Ni4InSn6 (space group I-42m) / PET-OMat-S (machine-learned potential) / enthalpy of formation -0.12 eV per atom